(1 0 0)-oriented Ge2 Pd7 Sc1 surface [No. 139], 8.0-Å-thick slab / optPBE-vdW / work function 4.74 eV
(1 0 0)-oriented Co1 Fe3 Mn1 surface [No. 44], 3.6-Å-thick slab / DFT-r2SCAN (remark: doubtful) / work function 3.86 eV